monoclinic La2TaAsO8 (Cm), under biaxial strain of -2% in the (001) plane | GGA-PBEsol | strain-induced change in total energy 3.450 meV atom⁻¹ | average in-plane normal stress (+ tensile, − compressive) -1.942 GPa
alpha-KHF2 (I4/mcm), uniaxially strained by +0.75% along [100] | MACE-MPA-0 (machine-learned potential) | strain-induced change in total energy 0.106 meV atom⁻¹ | axial stress under uniaxial loading (tensile positive) 0.314 GPa
rhombohedral PtPd4 (R-3m), uniaxially strained by +2% along [0001] | EAM (force field) | strain-induced change in total energy 3.376 meV atom⁻¹ | axial stress under uniaxial loading (tensile positive) 3.614 GPa
orthorhombic SrHfBi2Sb2 (Aem2), (100) plane strained biaxially by +3%, remaining dimensions unchanged | GGA-PBEsol (remark: doubtful) | strain-induced change in total energy 20.69 meV atom⁻¹
tetragonal MnFeCo6 (P4/mmm), under biaxial strain of +1.2% in the (100) plane | PET-OMat-S (machine-learned potential) | strain-induced change in total energy 2.202 meV atom⁻¹ | average in-plane normal stress (+ tensile, − compressive) 1.763 GPa
monoclinic BaBiO3 (C2/m), under +4.5% shear between [010] and [001] | RPBE | strain-induced change in total energy 4.733 meV atom⁻¹ | shear component of the stress tensor 1.936 GPa
antiperovskite Na3OCl, under biaxial strain of -2% in the (111) plane | PET-OMAD-S (machine-learned potential) | strain-induced change in total energy 3.189 meV atom⁻¹ | average in-plane normal stress (+ tensile, − compressive) -1.424 GPa
orthorhombic Pd5NiGe3 (Amm2), uniaxially strained by +2.4% along [010] | MACE-MPA-0 (machine-learned potential) | strain-induced change in total energy 2.593 meV atom⁻¹ | axial stress under uniaxial loading (tensile positive) 2.190 GPa
ordered In0.5Ga0.5S0.25Se0.75, 2D slab, in-plane ε_xx = ε_yy = -1.5% | PET-OMat-S (machine-learned potential) | strain-induced change in total energy 3.557 meV atom⁻¹ | mean in-plane 2D stress (positive = tensile) -1.192 N/m
BaCa2PAs (P4mm), +1.6% biaxial strain in the (100) plane | GGA-PBE | strain-induced change in total energy 3.244 meV atom⁻¹ | average in-plane normal stress (+ tensile, − compressive) 0.903 GPa
Co2SSb2O (Pm), +1.5% biaxial strain in the (010) plane, other dimensions held | GGA-PBE | strain-induced change in total energy 5.510 meV atom⁻¹ | average in-plane normal stress (+ tensile, − compressive) 3.617 GPa
Ta2WCN2 (Pm), -1.2% biaxial strain in the (010) plane | PET-MAD-S 1.6 (machine-learned potential) | strain-induced change in total energy 7.033 meV atom⁻¹ | average in-plane normal stress (+ tensile, − compressive) -7.981 GPa
trigonal YInAlN3 (P3m1), (0001) plane strained biaxially by -3%, remaining dimensions unchanged | MACE-MPA-0 (machine-learned potential) | strain-induced change in total energy 30.21 meV atom⁻¹ | average in-plane normal stress (+ tensile, − compressive) -14.46 GPa
tetragonal SiO2 (I-4m2), (100) plane strained biaxially by +1.5%, remaining dimensions unchanged | non-SCC DFTB (tight binding) | strain-induced change in total energy 4.669 meV atom⁻¹ | average in-plane normal stress (+ tensile, − compressive) 2.463 GPa
ordered W0.5Mo0.5Te2, 2D slab, uniaxially strained in-plane by +0.75%, normal to a shortest lattice vector | Stillinger-Weber (force field) | strain-induced change in total energy 0.526 meV atom⁻¹ | uniaxial stress (tension positive) 0.610 N/m
rhombohedral PbSb2Te4 (R-3m), under biaxial strain of +1.5% in the (0001) plane | DFT-LDA | strain-induced change in total energy 3.155 meV atom⁻¹ | average in-plane normal stress (+ tensile, − compressive) 1.058 GPa
tetragonal Pb3SnSe4 (P4/mmm), uniaxially strained by +1.6% along [110] | PET-OMat-S (machine-learned potential) | strain-induced change in total energy 2.275 meV atom⁻¹ | axial stress under uniaxial loading (tensile positive) 1.507 GPa
rutile TiO2, uniaxially strained by +2% along [001] | GFN1-xTB (tight binding) | strain-induced change in total energy 2.744 meV atom⁻¹ | axial stress under uniaxial loading (tensile positive) 4.618 GPa
InGa3Te4 (P3m1), +2% uniaxial strain along [1-100] | PBE+D3(BJ) | strain-induced change in total energy 2.133 meV atom⁻¹ | axial stress under uniaxial loading (tensile positive) 1.141 GPa
monoclinic ZnCd2Hg3S3Te3 (Cm), under biaxial strain of +1% in the (001) plane | r²SCAN+rVV10 | strain-induced change in total energy 1.613 meV atom⁻¹ | average in-plane normal stress (+ tensile, − compressive) 0.869 GPa
tetragonal Sr2HfTaO6 (P4/mmm), under +4.5% shear between [001] and [110] | PET-OMat-S (machine-learned potential) | strain-induced change in total energy 5.019 meV atom⁻¹ | shear component of the stress tensor 2.640 GPa
tetragonal GeSe2 (I-42d), uniaxially strained by +4.5% along [001] | DFT-LDA (remark: doubtful: it relaxed to a cell whose proportions differ from the given one's by over 8%) | strain-induced change in total energy 2.546 meV atom⁻¹ | axial stress under uniaxial loading (tensile positive) 0.889 GPa
YScTa2O8 (P2), -1.6% biaxial strain in the (001) plane | GGA-PBEsol | strain-induced change in total energy 5.350 meV atom⁻¹ | average in-plane normal stress (+ tensile, − compressive) -4.146 GPa
monoclinic ordered Sn0.5625Si0.4375 (Cm), under biaxial strain of +3.6% in the (001) plane | DFT-LDA | strain-induced change in total energy 20.86 meV atom⁻¹ | average in-plane normal stress (+ tensile, − compressive) 3.351 GPa